HSE06 ΔSCF on r2SCAN geometries predicts that the H–N complex (H$_\text{i}$–N$_\text{i}$) in monoclinic HfO$_2$ (charge +2, atom: Hf with 7 O at 2.02 to 2.25 Å, 1 H at 2.38 Å and 1 N at 2.45 Å, 2.4 Å from the defect) (remark: such values missed their lab check, which had only other elements; the frozen core may make Hf's shifts 10 to 20% too large) has a core-level Hf 4f binding-energy shift (relative to the perfect crystal) of 0.78 eV.

HSE06 ΔSCF predicts that a Hf atom (bonded to 6 O at 2.00 to 2.21 Å; 1.2 Å into the orthorhombic HfO2 from the interface) in a stack of orthorhombic HfO$_2$(100)/amorphous SiO$_2$ stack (remark: atoms' shifts narrowly missed their lab check; one small model of the interface; the frozen core made Hf's shifts 21% too large in test molecules) has a core-level Hf 4f binding-energy shift (relative to the mean line inside the orthorhombic HfO2) of -0.20 eV.